Simulation summary

DFT (r2SCAN) predicts that Mg2ScPO2 (space group I4/mmm) (at 16 GPa) has a change in volume of -10.10 %.
DFT (PBE) gives ordered Sn0.2Si0.8C (space group R3m) (at 3 GPa) a change in volume of -1.535 %.
DFT (PBEsol) gives ordered W0.5Mo0.5O3 (space group P4cc) (at 7.5 GPa) a change in volume of -7.641 %.
DFT (PBE) gives LaYCr2O6 (space group R3) (at 5 GPa) a change in volume of -2.981 %.
DFT (PBE) predicts that Pb2MnHgO4 (space group P4/mmm) (at 5 GPa) has a change in volume of -12.36 %.
r2SCAN+D3(BJ) gives moschelite (HgI) (space group I4/mmm) (at 3 GPa) a change in volume of -11.83 %.
DFT (PBEsol) gives wurtzite magnesium oxide (space group P63mc) (at 1.5 GPa) a change in volume of -7.529 %.
DFT (PBEsol) predicts that alpha-LiBi (at 1 GPa) has a change in volume of -2.478 %.